Simulation summary

β-Si3N4(0001) with 6.0 OH and 6.0 NH per nm², surface O atom (bonded to Si, and to Si of the adsorbate; accepting an H bond from N; level with the adsorbate-free surface's top heavy atom) beside the adsorbed product of the step O-H* + SiMe3(NMe2) → O-SiMe3* + HNMe2, coverage 0.67 per nm² / r2SCAN+rVV10 (remark: the surface is metastable, as it has a lower form; the product may have lower forms) / d(O–Si): 1.62 angstrom / distance from surface O to the bonded Si atom of the adsorbate: 1.67 angstrom / H-bond distance as acceptor, measured to the H on the donor N: 2.18 angstrom
silanol-terminated SiO2 (α-cristobalite, (101) face) with 4.9 single ≡Si–OH sites per nm², surface O atom (bonded to Si, and to Al of the adsorbate; 0.4 Å below the adsorbate-free surface's top heavy atom) beside the adsorbed product of the step O-AlMe(OiPr)* + NH3 → O-Al(NH2)(OiPr)* + CH4 (earlier: AlMe2(OiPr) monomer binds at O-H and loses Me as CH4), adsorbate coverage of 0.61 per nm² / r2SCAN+rVV10 (remark: the product may have lower forms) / d(O–Si): 1.59 angstrom / distance from surface O to the bonded Al atom of the adsorbate: 1.72 angstrom
OH-terminated 4H-SiC(0001) (one OH per surface Si atom), surface O atom (bonded to Si, and to Si of the adsorbate; 0.1 Å above the adsorbate-free surface's top heavy atom) beside the adsorbed product of the step O-H* + SiMe3(NMe2) → O-SiMe3* + HNMe2, adsorbate coverage of 1.02 per nm² / r2SCAN+rVV10 (remark: an idealized termination; the product may have lower forms) / d(O–Si): 1.64 angstrom / distance from surface O to the bonded Si atom of the adsorbate: 1.66 angstrom
H-terminated Si(100)-(2×1) (one H per dimer atom), O atom (bonded to 2 Si of the surface) of reacted N2O (split into N2 (with no bond to the surface) and O (on Si)), adsorbate coverage of 0.85 per nm² / r2SCAN+rVV10 (remark: other products may be lower) / oxygen–silicon bond distance to the surface: 1.66 angstrom / height z (z = 0 at the top heavy atom of the adsorbate-free surface): 0.7 angstrom